Mg2AsF [P21/m, #11] by DFT-HSE06 => calculated Eg (direct) 1.80 eV